C-type yttrium oxide, O-site Cl, charge 0, spin 1/2, about C1 symmetry, nucleus: Y with 6 O at 2.24 to 2.38 Å, 3.65 Å from the atom with the most spin
functional: hybrid DFT (HSE06)
remark: hardly checked against measurements for such a metal; the orbital term is left out, and may be large; the isotropic part lacks core polarization
⁸⁹Y principal hyperfine coupling constant (smallest in magnitude): -12.8 MHz
yttrium-89 principal hyperfine coupling of intermediate magnitude: -13.8 MHz
largest-magnitude principal value of the ⁸⁹Y hyperfine tensor: -20.8 MHz